Calculations on HfZrS4 in Cmmm with HSE06@PBE yield a calculated smallest direct gap of 1.252 eV.